reaction MoCp(CO)2(NO)(g) + 2 HCHO(g) → Mo(s) + CO2(g) + 2 C2H2(g) + HCN(g) + 3 CO(g) + 2 H2(g) by RPBE//rev-vdW-DF2 (remark: this method missed its lab check, putting depositions too far uphill) => electronic contribution to the reaction energy 5.22 eV, reaction free energy at 200 °C with each gas at 1 bar 0.46 eV, reaction free energy at 300 °C with each gas at 1 bar -0.40 eV, reaction free energy at 400 °C with each gas at 1 bar -1.26 eV
gaseous GeBrI2, name: bromodiiodogermyl radical by B2GP-PLYP-D3(BJ)//ωB97X-D3(BJ) (remark: not checked against measurements; probably a little low, as the bonds to iodine come out too short) => vertical electron affinity 2.92 eV, VDE of the anion 4.04 eV
amorphous HfO2 with 6.7 OH per nm², reaction O-H* + MoCl5 → O-MoCl4* + HCl at a full inhibitor layer of butanethiol (bound by BuSH + OH* → C4H9S* + H2O; 3.3 per nm²), less one molecule per cell,, 1.19 nm² cell, gas at 10 Pa by transition-state theory on optB88-vdW//r²SCAN+rVV10 (remark: not checked against measurements; one patch of a glass that a learned potential made; with estimated vibrations) => log10 of the reactive sticking probability at 400 °C 0.0
wurtzite AlN with Ga on 66.7% of the cation sites, stress-free, one quasi-random Ga32Al16N48 cell, single domain by hybrid DFT (HSE06) (remark: not checked against measurements) => piezoelectric stress coefficient e33 0.97 C/m2, piezoelectric stress coefficient e31 -0.47 C/m2, piezoelectric stress coefficient e15 -0.32 C/m2, effective e31 of a clamped film -0.71 C/m2